DFT results

At the MACE-MPA-0 (machine-learned potential) level, a (010)-oriented surface of TiMoTaC3 [C2/m, monoclinic] (4.6 Å thick) shows a specific surface energy of 3.1 J m-2.

According to PET-OMat-S (machine-learned potential), a (11-20)-oriented surface of YCuP [P-6m2, hexagonal] (9.7 Å thick) has a specific surface energy of 1.4 J m-2.